H interstitial near the 4H-SiC(11-20)/nitrided SiO$_2$ interface (site in a-SiO$_2$ at 2.1 Å from interface no. 1, bound to 1 N in the +1 state and to 1 Si in the -1 state) was studied in HSE06 (remark: one site in one model; one charge is only metastable; its rebonding leaves an atom further out short of a bond; its depth differs with its charge; this method missed its lab check), where its (+1/0) charge transition level above the VBM of 4H-SiC equals 3.69 eV, its E$_C$ − E(+1/0) for 4H-SiC equals -0.56 eV, its +1/0 CTL referenced to the VBM of amorphous SiO$_2$ equals 6.24 eV and its (+1/0) charge transition level below the CBM of amorphous SiO$_2$ equals 1.24 eV.